DFT results

| crystal | system | theory | density of states within about 0.4 eV of the Fermi level [states/eV per atom] | spin polarisation near the Fermi level [%] | largest spin moment on one atom [μB] |
|---|---|---|---|---|---|
| D022 NbAl3 | substitutional Co impurity at the Al site (Co_Al) (site 2 of 2), 1 in 27 | HSE12 | 0.192 | -5.87 | 2.046 |